Relaxed structures from a DFT study of these cases:
- Si on Ga's site with added H near the interface of pseudomorphic Al0.25Ga0.75N on GaN(0001)
- Si on Ga's site near the interface of pseudomorphic Al0.25Ga0.75N on GaN(0001)

They can include metastable forms and reference structures, such as a clean host or a free molecule. Learned potentials proposed many of the starting structures, and made any amorphous part.

A periodic cell (Al20Ga139HN160Si, charge +2), relaxed in r2SCAN:
321
Lattice="12.7344 0 0 0 11.0283 0 0 0 25.7721" pbc="T T T"
N 0.004 1.84 0.718
N 3.19 1.839 0.672
N 6.372 1.84 0.719
N 9.556 1.838 0.674
N 1.595 4.595 0.722
N 4.782 4.595 0.718
N 7.962 4.595 0.717
N 11.149 4.595 0.72
N 0.005 7.352 0.675
N 3.188 7.354 0.719
N 6.372 7.353 0.674
N 9.557 7.355 0.72
N 1.598 10.109 0.72
N 4.78 10.11 0.718
N 7.966 10.108 0.719
N 11.145 10.109 0.719
Ga 1.602 0.925 1.329
Ga 4.776 0.922 1.335
Ga 7.969 0.922 1.334
Ga 11.142 0.922 1.335
Ga 0.004 3.675 1.345
Ga 3.19 3.67 1.333
Ga 6.372 3.677 1.345
Ga 9.555 3.671 1.333
Ga 1.592 6.437 1.335
Ga 4.786 6.436 1.334
Ga 7.959 6.436 1.333
Ga 11.153 6.436 1.335
Ga 0.003 9.184 1.33
Ga 3.192 9.19 1.34
Ga 6.373 9.185 1.335
Ga 9.555 9.191 1.347
N 1.6 0.923 3.294
N 4.779 0.919 3.303
N 7.967 0.919 3.298
N 11.148 0.92 3.303
N 0.005 3.673 3.307
N 3.192 3.671 3.299
N 6.373 3.677 3.305
N 9.557 3.675 3.297
N 1.597 6.436 3.306
N 4.783 6.435 3.3
N 7.963 6.435 3.297
N 11.153 6.435 3.304
N 0.005 9.188 3.298
N 3.193 9.191 3.301
N 6.373 9.189 3.302
N 9.558 9.191 3.309
Ga 0.008 1.835 3.923
Ga 3.189 1.837 3.927
Ga 6.375 1.839 3.922
Ga 9.555 1.839 3.925
Ga 1.6 4.591 3.915
Ga 4.782 4.596 3.923
Ga 7.966 4.596 3.922
Ga 11.147 4.593 3.92
Ga 0.007 7.355 3.926
Ga 3.195 7.355 3.918
Ga 6.375 7.352 3.926
Ga 9.555 7.351 3.921
Ga 1.6 10.112 3.896
Ga 4.783 10.109 3.924
Ga 7.965 10.11 3.925
Ga 11.149 10.11 3.922
N 0.016 1.829 5.901
N 3.184 1.83 5.902
N 6.374 1.839 5.886
N 9.558 1.838 5.889
N 1.6 4.589 5.881
N 4.778 4.597 5.891
N 7.966 4.596 5.887
N 11.153 4.592 5.889
N 0.013 7.363 5.91
N 3.195 7.366 5.896
N 6.375 7.352 5.89
N 9.558 7.351 5.888
N 1.604 10.113 5.862
N 4.776 10.106 5.902
N 7.968 10.107 5.893
N 11.157 10.107 5.901
Ga 1.601 0.902 6.501
Ga 4.789 0.921 6.511
Ga 7.965 0.919 6.513
Ga 11.145 0.923 6.509
Ga 0.009 3.672 6.506
Ga 3.191 3.673 6.508
Ga 6.374 3.678 6.512
Ga 9.555 3.677 6.511
Ga 1.614 6.422 6.481
Ga 4.786 6.435 6.51
Ga 7.965 6.431 6.511
Ga 11.144 6.429 6.497
Ga 0.026 9.212 6.483
Ga 3.178 9.203 6.498
Ga 6.375 9.188 6.513
Ga 9.559 9.187 6.513
N 1.6 0.765 8.523
N 4.784 0.919 8.471
N 7.965 0.917 8.474
N 11.15 0.919 8.472
N 0.018 3.648 8.476
N 3.178 3.65 8.473
N 6.367 3.684 8.476
N 9.561 3.683 8.474
N 1.628 6.412 8.452
N 7.968 6.437 8.477
N 11.178 6.448 8.472
N 4.766 6.453 8.476
N 6.355 9.192 8.476
N 9.586 9.186 8.485
N 0.15 9.274 8.514
N 3.059 9.269 8.527
Ga 0.07 7.35 8.974
Ga 3.204 1.82 9.11
Ga 6.378 1.843 9.108
Ga 9.55 1.842 9.103
Ga 12.732 1.815 9.113
Ga 1.6 4.575 9.099
Ga 4.772 4.596 9.104
Ga 7.964 4.597 9.109
Ga 11.156 4.589 9.098
Ga 9.558 7.343 9.104
Ga 3.181 7.358 9.104
Ga 6.373 7.354 9.106
Si 1.607 10.116 9.101
Ga 4.782 10.13 9.114
Ga 7.966 10.11 9.108
Ga 11.16 10.132 9.111
H 11.711 7.801 10.747
N 1.615 10.132 10.898
N 12.645 7.439 10.993
N 0.004 1.825 11.061
N 3.19 1.848 11.053
N 6.37 1.837 11.063
N 9.548 1.824 11.055
N 1.574 4.605 11.057
N 4.765 4.605 11.059
N 7.96 4.597 11.066
N 11.136 4.554 11.059
N 9.572 7.336 11.074
N 3.147 7.36 11.056
N 6.359 7.355 11.058
N 4.782 10.115 11.06
N 7.967 10.101 11.063
N 11.164 10.106 11.066
Ga 4.785 0.927 11.714
Ga 7.956 0.912 11.711
Ga 11.132 0.928 11.716
Ga 1.61 0.95 11.693
Ga 9.525 3.644 11.714
Ga 3.189 3.68 11.71
Ga 6.363 3.678 11.698
Ga 12.732 3.657 11.708
Ga 1.633 6.391 11.735
Ga 4.776 6.435 11.709
Ga 7.939 6.431 11.712
Ga 3.204 9.199 11.682
Ga 6.374 9.189 11.712
Ga 9.55 9.189 11.714
Ga 0.053 9.309 11.742
Ga 11.03 6.291 11.811
N 1.625 0.928 13.638
N 6.361 3.68 13.639
N 12.731 3.672 13.642
N 1.54 6.46 13.646
N 3.172 9.201 13.613
N 9.555 9.189 13.647
N 4.743 0.941 13.661
N 7.988 0.936 13.663
N 11.111 0.937 13.663
N 3.175 3.646 13.658
N 9.547 3.639 13.666
N 11.167 6.439 13.698
N 4.794 6.458 13.657
N 7.924 6.453 13.663
N 0.018 9.17 13.653
N 6.365 9.157 13.662
Ga 0.001 1.832 14.293
Al 3.185 1.841 14.273
Ga 6.367 1.843 14.293
Al 9.545 1.836 14.283
Ga 1.584 4.589 14.299
Ga 4.772 4.598 14.293
Ga 7.952 4.595 14.296
Ga 11.138 4.568 14.324
Ga 3.181 7.365 14.288
Al 6.361 7.355 14.278
Ga 9.531 7.359 14.314
Al 12.728 7.362 14.281
Ga 1.607 10.121 14.313
Ga 4.777 10.115 14.287
Ga 7.955 10.112 14.297
Ga 11.136 10.117 14.3
N 3.179 1.84 16.158
N 9.551 1.838 16.168
N 0.003 1.873 16.237
N 6.365 1.875 16.239
N 1.557 4.583 16.238
N 4.803 4.58 16.237
N 7.926 4.578 16.241
N 3.177 7.393 16.229
N 6.364 7.353 16.163
N 9.548 7.389 16.249
N 12.731 7.359 16.16
N 1.624 10.095 16.245
N 4.74 10.092 16.233
N 7.989 10.092 16.241
N 11.114 10.091 16.24
N 11.172 4.574 16.256
Ga 1.6 0.928 16.863
Ga 4.767 0.924 16.853
Ga 7.963 0.924 16.858
Ga 11.136 0.925 16.86
Al 0.001 3.675 16.858
Ga 3.183 3.671 16.855
Al 6.364 3.677 16.851
Ga 9.544 3.666 16.865
Ga 1.582 6.442 16.858
Ga 4.779 6.439 16.854
Ga 7.946 6.436 16.861
Ga 11.147 6.439 16.862
Ga -0.001 9.186 16.863
Al 3.185 9.192 16.855
Ga 6.365 9.184 16.855
Al 9.549 9.193 16.856
N 0.002 3.676 18.739
N 6.366 3.678 18.736
N 3.184 9.191 18.737
N 9.552 9.192 18.739
N 1.625 0.939 18.808
N 4.741 0.939 18.802
N 7.992 0.939 18.806
N 11.111 0.939 18.806
N 3.183 3.639 18.803
N 9.55 3.639 18.81
N 1.558 6.454 18.804
N 4.806 6.455 18.802
N 7.925 6.453 18.808
N 11.177 6.454 18.807
N 0.001 9.153 18.808
N 6.366 9.154 18.804
Ga 0.001 1.846 19.422
Al 3.185 1.84 19.417
Ga 6.367 1.846 19.417
Al 9.551 1.838 19.418
Ga 1.587 4.593 19.419
Ga 4.781 4.593 19.417
Ga 7.951 4.593 19.421
Ga 11.149 4.592 19.42
Al 0.001 7.353 19.419
Ga 3.184 7.36 19.42
Al 6.366 7.354 19.416
Ga 9.55 7.361 19.42
Ga 1.599 10.107 19.421
Ga 4.77 10.108 19.418
Ga 7.964 10.107 19.419
Ga 11.137 10.107 19.422
N 3.186 1.84 21.302
N 9.553 1.838 21.303
N 0.002 7.353 21.303
N 6.368 7.353 21.301
N 0.002 1.877 21.374
N 6.369 1.877 21.37
N 1.561 4.578 21.372
N 4.809 4.578 21.37
N 7.927 4.577 21.373
N 11.177 4.577 21.373
N 3.185 7.391 21.372
N 9.553 7.391 21.372
N 1.627 10.091 21.373
N 4.744 10.091 21.371
N 7.993 10.091 21.372
N 11.112 10.091 21.373
Ga 1.601 0.924 21.979
Ga 4.771 0.924 21.978
Ga 7.967 0.924 21.978
Ga 11.137 0.924 21.98
Al 0.002 3.678 21.98
Ga 3.186 3.67 21.978
Al 6.368 3.677 21.978
Ga 9.552 3.669 21.979
Ga 1.587 6.438 21.98
Ga 4.784 6.438 21.978
Ga 7.954 6.438 21.978
Ga 11.151 6.438 21.979
Ga 0.002 9.184 21.98
Al 3.186 9.191 21.979
Ga 6.369 9.183 21.978
Al 9.552 9.191 21.979
N 1.63 0.94 23.935
N 4.744 0.94 23.934
N 7.997 0.94 23.935
N 11.111 0.94 23.935
N 3.187 3.637 23.935
N 9.554 3.637 23.935
N 0.003 3.677 23.872
N 6.37 3.676 23.871
N 1.56 6.453 23.936
N 4.814 6.454 23.934
N 7.928 6.454 23.935
N 11.181 6.454 23.935
N 0.003 9.151 23.936
N 3.187 9.191 23.872
N 6.37 9.151 23.934
N 9.554 9.191 23.872
Ga 0.003 1.843 24.533
Al 3.188 1.839 24.542
Ga 6.37 1.843 24.534
Al 9.554 1.839 24.543
Ga 1.592 4.594 24.535
Ga 4.783 4.594 24.533
Ga 7.958 4.594 24.532
Ga 11.149 4.594 24.534
Al 0.004 7.352 24.543
Ga 3.187 7.356 24.533
Al 6.371 7.353 24.543
Ga 9.554 7.357 24.534
Ga 1.599 10.108 24.533
Ga 4.776 10.108 24.532
Ga 7.966 10.108 24.534
Ga 11.142 10.108 24.534

A periodic cell (Al20Ga139HN160Si, charge +2), relaxed in r2SCAN:
321
Lattice="12.7344 0 0 0 11.0283 0 0 0 25.7721" pbc="T T T"
N 3.184 1.841 0.672
N 6.366 1.842 0.718
N 9.551 1.841 0.673
N 12.733 1.843 0.717
N 1.589 4.597 0.721
N 4.776 4.597 0.717
N 7.957 4.597 0.716
N 11.144 4.597 0.718
N 0 7.354 0.673
N 3.183 7.356 0.718
N 6.366 7.356 0.672
N 9.551 7.357 0.718
N 1.593 10.112 0.719
N 4.774 10.112 0.717
N 7.959 10.111 0.717
N 11.14 10.112 0.718
Ga 1.596 0.928 1.328
Ga 4.769 0.925 1.334
Ga 7.963 0.925 1.332
Ga 11.137 0.926 1.334
Ga 3.184 3.673 1.333
Ga 6.366 3.679 1.344
Ga 9.549 3.674 1.332
Ga 12.733 3.678 1.345
Ga 1.586 6.439 1.334
Ga 4.78 6.439 1.333
Ga 7.953 6.439 1.331
Ga 11.147 6.439 1.333
Ga 3.185 9.193 1.339
Ga 6.366 9.188 1.333
Ga 9.549 9.194 1.344
Ga 12.732 9.187 1.329
N 1.593 0.928 3.294
N 4.771 0.924 3.302
N 7.96 0.925 3.296
N 11.142 0.926 3.302
N -0.001 3.678 3.308
N 3.183 3.676 3.3
N 6.365 3.681 3.303
N 9.55 3.679 3.296
N 1.59 6.44 3.305
N 4.775 6.439 3.299
N 7.955 6.439 3.294
N 11.146 6.439 3.302
N 3.186 9.194 3.3
N 6.365 9.193 3.299
N 9.55 9.196 3.306
N 12.732 9.193 3.297
Ga 0.002 1.84 3.924
Ga 3.182 1.841 3.927
Ga 6.367 1.843 3.92
Ga 9.548 1.845 3.923
Ga 1.593 4.597 3.917
Ga 4.774 4.6 3.922
Ga 7.958 4.6 3.92
Ga 11.141 4.598 3.92
Ga -0.001 7.359 3.924
Ga 3.186 7.359 3.919
Ga 6.367 7.356 3.924
Ga 9.547 7.356 3.916
Ga 1.594 10.117 3.893
Ga 4.775 10.114 3.923
Ga 7.956 10.116 3.921
Ga 11.14 10.116 3.917
N 0.009 1.837 5.904
N 3.175 1.836 5.903
N 6.365 1.844 5.884
N 9.55 1.846 5.887
N 1.593 4.598 5.885
N 4.77 4.601 5.889
N 7.958 4.601 5.884
N 11.146 4.599 5.889
N 0.003 7.371 5.909
N 3.185 7.37 5.896
N 6.366 7.357 5.887
N 9.547 7.358 5.883
N 1.596 10.12 5.861
N 4.766 10.112 5.9
N 7.956 10.114 5.888
N 11.146 10.116 5.896
Ga 1.593 0.908 6.502
Ga 4.781 0.926 6.509
Ga 7.956 0.926 6.51
Ga 11.136 0.931 6.507
Ga 0.002 3.681 6.511
Ga 3.184 3.679 6.51
Ga 6.366 3.683 6.51
Ga 9.547 3.684 6.51
Ga 1.603 6.431 6.491
Ga 4.777 6.439 6.509
Ga 7.956 6.437 6.509
Ga 11.132 6.437 6.493
Ga 0.014 9.222 6.468
Ga 3.17 9.207 6.497
Ga 6.365 9.193 6.509
Ga 9.546 9.194 6.505
N 1.592 0.767 8.528
N 4.776 0.924 8.469
N 7.958 0.926 8.47
N 11.142 0.928 8.47
N 0.013 3.66 8.483
N 3.171 3.656 8.475
N 6.362 3.689 8.474
N 9.555 3.692 8.474
N 1.598 6.437 8.461
N 7.958 6.444 8.471
N 4.755 6.455 8.473
N 11.161 6.463 8.467
N 6.343 9.197 8.473
N 9.569 9.197 8.474
N 0.131 9.298 8.504
N 3.048 9.272 8.525
Ga 0.025 7.411 8.96
Ga 3.196 1.823 9.11
Ga 6.37 1.849 9.106
Ga 12.725 1.824 9.114
Ga 9.543 1.851 9.102
Ga 1.599 4.591 9.105
Ga 4.767 4.6 9.106
Ga 7.956 4.605 9.107
Ga 11.144 4.601 9.098
Ga 3.171 7.359 9.108
Ga 6.364 7.357 9.104
Ga 9.546 7.357 9.102
Si 1.596 10.117 9.098
Ga 4.772 10.134 9.112
Ga 7.952 10.119 9.102
Ga 11.138 10.139 9.1
H 12.692 6.249 10.71
N 1.577 10.082 10.896
N 0.011 7.236 11.003
N 11.15 10.088 11.05
N -0.001 1.832 11.062
N 3.179 1.827 11.053
N 6.366 1.839 11.06
N 9.555 1.833 11.054
N 1.594 4.609 11.069
N 4.768 4.596 11.061
N 7.962 4.597 11.064
N 11.145 4.616 11.067
N 3.209 7.363 11.057
N 6.364 7.359 11.054
N 9.52 7.362 11.06
N 4.776 10.118 11.057
N 7.954 10.116 11.057
Ga 1.593 0.93 11.69
Ga 4.783 0.925 11.713
Ga 7.955 0.923 11.709
Ga 11.134 0.922 11.711
Ga -0.001 3.674 11.713
Ga 3.191 3.664 11.71
Ga 6.367 3.675 11.698
Ga 9.542 3.664 11.708
Ga 4.802 6.429 11.713
Ga 7.93 6.43 11.714
Ga 3.206 9.193 11.683
Ga 6.369 9.191 11.71
Ga 9.529 9.196 11.703
Ga 12.728 9.235 11.697
Ga 1.726 6.408 11.784
Ga 10.99 6.41 11.794
N 1.62 0.914 13.634
N 0 3.67 13.645
N 6.365 3.675 13.638
N 0.012 9.132 13.611
N 3.175 9.192 13.613
N 9.549 9.186 13.638
N 4.745 0.935 13.659
N 7.989 0.935 13.66
N 11.113 0.925 13.657
N 3.18 3.632 13.659
N 9.552 3.636 13.66
N 1.572 6.445 13.686
N 4.804 6.449 13.662
N 7.925 6.449 13.665
N 11.162 6.449 13.691
N 6.364 9.152 13.66
Ga -0.001 1.827 14.289
Al 3.184 1.829 14.271
Ga 6.368 1.839 14.292
Al 9.548 1.833 14.277
Ga 1.595 4.575 14.308
Ga 4.776 4.59 14.294
Ga 7.956 4.59 14.294
Ga 11.139 4.575 14.31
Al 0.002 7.34 14.281
Ga 3.2 7.359 14.308
Al 6.366 7.351 14.282
Ga 9.529 7.359 14.318
Ga 1.599 10.101 14.293
Ga 4.777 10.111 14.287
Ga 7.954 10.112 14.293
Ga 11.136 10.101 14.286
N 3.178 1.832 16.156
N 9.552 1.834 16.162
N 0.002 1.868 16.232
N 6.365 1.871 16.238
N 1.56 4.573 16.245
N 4.804 4.574 16.239
N 7.928 4.574 16.24
N 11.173 4.573 16.247
N 6.366 7.35 16.166
N 0 7.351 16.159
N 3.185 7.389 16.243
N 1.619 10.085 16.23
N 4.74 10.087 16.232
N 7.989 10.089 16.238
N 11.116 10.083 16.227
N 9.547 7.386 16.251
Ga 1.597 0.919 16.856
Ga 4.767 0.92 16.852
Ga 7.964 0.921 16.855
Ga 11.136 0.918 16.852
Al 0 3.67 16.854
Ga 3.185 3.662 16.857
Al 6.366 3.673 16.85
Ga 9.547 3.663 16.86
Ga 1.586 6.435 16.858
Ga 4.784 6.433 16.86
Ga 7.947 6.432 16.862
Ga 11.148 6.434 16.86
Ga -0.001 9.178 16.86
Al 3.184 9.19 16.854
Ga 6.365 9.181 16.855
Al 9.549 9.19 16.853
N -0.001 3.672 18.737
N 6.366 3.675 18.735
N 3.181 9.19 18.736
N 9.551 9.191 18.736
N 1.624 0.934 18.802
N 4.741 0.936 18.801
N 7.991 0.937 18.803
N 11.11 0.934 18.8
N 3.183 3.635 18.804
N 9.55 3.636 18.806
N 1.558 6.451 18.804
N 4.807 6.451 18.806
N 7.925 6.45 18.808
N 11.176 6.451 18.805
N -0.001 9.15 18.804
N 6.365 9.151 18.803
Ga -0.001 1.841 19.418
Al 3.183 1.835 19.415
Ga 6.366 1.843 19.416
Al 9.55 1.835 19.415
Ga 1.585 4.589 19.418
Ga 4.781 4.589 19.418
Ga 7.951 4.589 19.419
Ga 11.148 4.589 19.418
Al 0 7.35 19.418
Ga 3.183 7.358 19.419
Al 6.366 7.352 19.416
Ga 9.55 7.358 19.418
Ga 1.597 10.104 19.42
Ga 4.769 10.105 19.418
Ga 7.963 10.105 19.417
Ga 11.136 10.104 19.419
N 3.182 1.837 21.3
N 9.551 1.837 21.3
N 0 7.352 21.302
N 6.366 7.352 21.302
N -0.001 1.875 21.37
N 6.366 1.875 21.369
N 1.558 4.576 21.37
N 4.807 4.576 21.371
N 7.925 4.575 21.372
N 11.175 4.576 21.371
N 3.183 7.39 21.371
N 9.55 7.39 21.371
N 1.623 10.09 21.372
N 4.741 10.09 21.37
N 7.991 10.09 21.37
N 11.11 10.09 21.371
Ga 1.598 0.923 21.978
Ga 4.768 0.923 21.976
Ga 7.965 0.923 21.976
Ga 11.135 0.923 21.977
Al -0.001 3.676 21.977
Ga 3.183 3.668 21.977
Al 6.366 3.676 21.977
Ga 9.55 3.668 21.977
Ga 1.585 6.436 21.978
Ga 4.781 6.437 21.977
Ga 7.952 6.437 21.977
Ga 11.148 6.437 21.977
Ga -0.001 9.182 21.979
Al 3.183 9.19 21.978
Ga 6.366 9.183 21.977
Al 9.55 9.19 21.977
N 1.626 0.941 23.934
N 4.74 0.941 23.933
N 7.993 0.941 23.933
N 11.107 0.94 23.933
N 3.182 3.638 23.934
N 9.55 3.637 23.933
N -0.001 3.678 23.871
N 6.366 3.677 23.87
N 1.556 6.454 23.934
N 4.809 6.455 23.933
N 7.923 6.455 23.934
N 11.177 6.455 23.934
N -0.001 9.151 23.935
N 3.183 9.191 23.871
N 6.366 9.152 23.933
N 9.55 9.192 23.87
Al 3.184 1.84 24.541
Ga 6.366 1.844 24.532
Al 9.55 1.84 24.542
Ga 12.733 1.844 24.531
Ga 1.587 4.594 24.534
Ga 4.778 4.594 24.532
Ga 7.954 4.594 24.531
Ga 11.145 4.594 24.532
Al -0.001 7.353 24.542
Ga 3.183 7.357 24.532
Al 6.366 7.354 24.541
Ga 9.55 7.358 24.532
Ga 1.595 10.109 24.532
Ga 4.772 10.109 24.531
Ga 7.962 10.109 24.532
Ga 11.137 10.109 24.532

A periodic cell (Al20Ga139HN160Si, charge +1, net moment 1 μB), relaxed in r2SCAN:
321
Lattice="12.7344 0 0 0 11.0283 0 0 0 25.7721" pbc="T T T"
N 0.001 1.839 0.71
N 3.187 1.838 0.665
N 6.369 1.839 0.712
N 9.553 1.837 0.667
N 1.592 4.594 0.714
N 4.779 4.594 0.711
N 7.959 4.594 0.71
N 11.146 4.594 0.712
N 0.002 7.351 0.667
N 3.186 7.353 0.712
N 6.369 7.353 0.666
N 9.554 7.354 0.713
N 1.596 10.108 0.712
N 4.777 10.109 0.711
N 7.963 10.108 0.712
N 11.142 10.108 0.712
Ga 1.599 0.924 1.325
Ga 4.773 0.921 1.332
Ga 7.966 0.921 1.331
Ga 11.139 0.922 1.332
Ga 0.001 3.675 1.342
Ga 3.187 3.669 1.33
Ga 6.369 3.676 1.342
Ga 9.552 3.67 1.33
Ga 1.589 6.436 1.332
Ga 4.783 6.435 1.33
Ga 7.956 6.435 1.329
Ga 11.15 6.436 1.332
Ga 0 9.183 1.327
Ga 3.188 9.19 1.337
Ga 6.37 9.184 1.332
Ga 9.552 9.19 1.343
N 1.597 0.922 3.286
N 4.776 0.918 3.296
N 7.964 0.919 3.291
N 11.145 0.919 3.296
N 0.003 3.672 3.299
N 3.189 3.67 3.292
N 6.37 3.676 3.297
N 9.553 3.673 3.289
N 1.594 6.435 3.298
N 4.781 6.434 3.292
N 7.961 6.434 3.289
N 11.15 6.434 3.296
N 0.002 9.187 3.29
N 3.191 9.19 3.293
N 6.37 9.188 3.294
N 9.555 9.191 3.301
Ga 0.005 1.834 3.921
Ga 3.187 1.836 3.925
Ga 6.372 1.838 3.92
Ga 9.552 1.838 3.923
Ga 1.597 4.59 3.913
Ga 4.779 4.595 3.921
Ga 7.963 4.595 3.92
Ga 11.144 4.592 3.918
Ga 0.004 7.354 3.924
Ga 3.192 7.354 3.916
Ga 6.372 7.351 3.924
Ga 9.552 7.351 3.918
Ga 1.597 10.111 3.894
Ga 4.78 10.108 3.923
Ga 7.962 10.11 3.923
Ga 11.146 10.109 3.92
N 0.013 1.828 5.894
N 3.181 1.829 5.896
N 6.371 1.838 5.881
N 9.555 1.837 5.883
N 1.597 4.588 5.875
N 4.775 4.596 5.884
N 7.963 4.595 5.881
N 11.15 4.591 5.882
N 0.01 7.362 5.903
N 3.192 7.365 5.889
N 6.373 7.351 5.884
N 9.555 7.351 5.881
N 1.601 10.112 5.856
N 4.773 10.105 5.896
N 7.965 10.107 5.887
N 11.154 10.106 5.894
Ga 1.598 0.901 6.501
Ga 4.786 0.92 6.51
Ga 7.962 0.918 6.512
Ga 11.142 0.921 6.509
Ga 0.006 3.671 6.506
Ga 3.188 3.672 6.507
Ga 6.371 3.677 6.512
Ga 9.552 3.676 6.511
Ga 1.611 6.421 6.48
Ga 4.784 6.434 6.509
Ga 7.963 6.43 6.511
Ga 11.141 6.428 6.496
Ga 0.023 9.211 6.484
Ga 3.175 9.202 6.498
Ga 6.372 9.187 6.512
Ga 9.556 9.186 6.513
N 1.627 6.411 8.449
N 1.598 0.763 8.52
N 4.781 0.918 8.469
N 7.962 0.917 8.471
N 11.147 0.918 8.47
N 0.016 3.647 8.473
N 3.176 3.648 8.47
N 6.365 3.683 8.474
N 9.558 3.682 8.472
N 7.966 6.436 8.474
N 11.174 6.446 8.466
N 4.764 6.451 8.473
N 6.352 9.191 8.474
N 9.583 9.186 8.482
N 0.149 9.273 8.51
N 3.056 9.268 8.523
Ga 0.066 7.347 8.973
Ga 3.201 1.819 9.11
Ga 6.375 1.842 9.109
Ga 9.548 1.841 9.103
Ga 12.73 1.814 9.114
Ga 1.598 4.574 9.099
Ga 4.769 4.595 9.104
Ga 7.961 4.596 9.109
Ga 11.154 4.588 9.098
Ga 9.556 7.342 9.105
Ga 3.179 7.357 9.103
Ga 6.37 7.353 9.107
Si 1.604 10.115 9.098
Ga 4.779 10.128 9.114
Ga 7.963 10.109 9.108
Ga 11.158 10.13 9.111
H 11.704 7.828 10.722
N 1.612 10.131 10.896
N 12.624 7.441 10.992
N 0 1.825 11.063
N 3.187 1.847 11.054
N 6.366 1.836 11.064
N 9.543 1.826 11.056
N 1.571 4.605 11.058
N 4.762 4.604 11.061
N 7.956 4.596 11.067
N 11.132 4.556 11.061
N 9.565 7.335 11.076
N 3.146 7.36 11.056
N 6.355 7.355 11.059
N 4.779 10.114 11.062
N 7.962 10.101 11.065
N 11.159 10.108 11.069
Ga 1.606 0.949 11.691
Ga 4.781 0.927 11.714
Ga 7.953 0.912 11.711
Ga 11.127 0.928 11.716
Ga 9.523 3.646 11.713
Ga 3.185 3.679 11.71
Ga 6.36 3.677 11.698
Ga 12.728 3.659 11.707
Ga 1.632 6.392 11.734
Ga 4.774 6.434 11.708
Ga 7.937 6.431 11.712
Ga 3.2 9.198 11.681
Ga 6.371 9.188 11.711
Ga 9.546 9.188 11.713
Ga 0.049 9.308 11.743
Ga 11.036 6.301 11.804
N 1.622 0.928 13.641
N 6.359 3.68 13.641
N 12.728 3.671 13.645
N 3.17 9.201 13.616
N 9.552 9.189 13.65
N 4.74 0.941 13.664
N 7.986 0.936 13.667
N 11.107 0.938 13.667
N 3.172 3.645 13.662
N 9.544 3.638 13.669
N 11.165 6.44 13.7
N 1.538 6.46 13.65
N 4.792 6.457 13.661
N 7.92 6.452 13.668
N 0.015 9.169 13.658
N 6.362 9.156 13.665
Al 3.182 1.84 14.272
Ga 6.365 1.842 14.291
Al 9.542 1.836 14.283
Ga 12.732 1.831 14.291
Ga 1.581 4.588 14.297
Ga 4.77 4.597 14.291
Ga 7.949 4.594 14.294
Ga 11.136 4.569 14.32
Ga 3.179 7.365 14.286
Al 6.358 7.354 14.277
Ga 9.529 7.358 14.31
Al 12.725 7.361 14.281
Ga 1.604 10.12 14.312
Ga 4.774 10.114 14.285
Ga 7.953 10.112 14.295
Ga 11.133 10.117 14.298
N 3.176 1.84 16.16
N 9.547 1.838 16.169
N -0.001 1.873 16.239
N 6.362 1.875 16.241
N 1.554 4.582 16.241
N 4.8 4.58 16.24
N 7.923 4.577 16.244
N 3.175 7.393 16.232
N 6.36 7.353 16.165
N 12.728 7.358 16.162
N 1.621 10.095 16.248
N 4.737 10.091 16.235
N 7.986 10.091 16.244
N 11.11 10.091 16.243
N 11.169 4.574 16.257
N 9.544 7.389 16.251
Ga 4.764 0.924 16.85
Al 6.361 3.677 16.848
Ga 1.597 0.928 16.86
Ga 7.96 0.923 16.855
Ga 11.133 0.925 16.856
Ga 3.18 3.67 16.852
Ga 9.541 3.666 16.861
Al 12.732 3.674 16.855
Ga 1.58 6.441 16.854
Ga 4.775 6.439 16.851
Ga 7.943 6.436 16.858
Ga 11.144 6.438 16.858
Al 3.182 9.192 16.852
Ga 6.362 9.183 16.852
Al 9.546 9.192 16.853
Ga 12.731 9.186 16.86
N 6.363 3.677 18.735
N 12.733 3.675 18.738
N 3.181 9.19 18.736
N 9.549 9.192 18.738
N 1.623 0.939 18.807
N 4.739 0.939 18.802
N 7.989 0.939 18.806
N 11.108 0.939 18.806
N 3.18 3.639 18.803
N 9.547 3.638 18.81
N 1.555 6.454 18.803
N 4.803 6.454 18.802
N 7.922 6.453 18.807
N 11.174 6.453 18.807
N 6.364 9.153 18.803
N 12.732 9.153 18.807
Al 3.182 1.839 19.413
Ga 6.364 1.846 19.413
Al 9.547 1.838 19.415
Ga 12.732 1.845 19.418
Ga 1.584 4.592 19.415
Ga 4.778 4.593 19.413
Ga 7.949 4.592 19.416
Ga 11.146 4.592 19.416
Ga 3.181 7.36 19.416
Al 6.363 7.353 19.412
Ga 9.547 7.36 19.416
Al 12.732 7.353 19.415
Ga 1.596 10.107 19.417
Ga 4.768 10.107 19.414
Ga 7.961 10.107 19.415
Ga 11.134 10.107 19.417
N 3.183 1.839 21.299
N 9.55 1.838 21.3
N -0.001 7.353 21.3
N 6.365 7.353 21.298
N -0.001 1.876 21.37
N 6.366 1.876 21.367
N 1.558 4.577 21.368
N 4.807 4.577 21.367
N 7.924 4.576 21.37
N 11.174 4.577 21.369
N 3.182 7.391 21.369
N 9.55 7.39 21.369
N 1.624 10.091 21.37
N 4.741 10.091 21.368
N 7.99 10.091 21.368
N 11.109 10.09 21.37
Ga 1.598 0.924 21.975
Ga 4.768 0.923 21.973
Ga 7.964 0.923 21.974
Ga 11.134 0.923 21.975
Al -0.001 3.677 21.975
Ga 3.183 3.669 21.974
Al 6.365 3.676 21.974
Ga 9.549 3.668 21.974
Ga 1.584 6.437 21.975
Ga 4.781 6.437 21.974
Ga 7.951 6.438 21.974
Ga 11.148 6.437 21.975
Ga -0.001 9.183 21.975
Al 3.183 9.191 21.975
Ga 6.366 9.183 21.973
Al 9.549 9.19 21.975
N 1.627 0.939 23.93
N 4.741 0.939 23.928
N 7.994 0.939 23.929
N 11.108 0.939 23.93
N 3.184 3.636 23.929
N 9.551 3.636 23.929
N 0.001 3.677 23.867
N 6.367 3.676 23.865
N 1.557 6.453 23.93
N 4.811 6.453 23.929
N 7.925 6.454 23.929
N 11.178 6.454 23.93
N 0 9.15 23.93
N 3.184 9.19 23.866
N 6.368 9.15 23.928
N 9.551 9.19 23.866
Ga 0 1.843 24.528
Al 3.185 1.838 24.537
Ga 6.368 1.842 24.53
Al 9.551 1.838 24.539
Ga 1.589 4.593 24.531
Ga 4.78 4.593 24.529
Ga 7.955 4.593 24.528
Ga 11.146 4.593 24.53
Al 0.001 7.352 24.539
Ga 3.184 7.356 24.529
Al 6.368 7.353 24.538
Ga 9.551 7.357 24.53
Ga 1.596 10.107 24.529
Ga 4.773 10.108 24.528
Ga 7.963 10.107 24.53
Ga 11.139 10.107 24.529
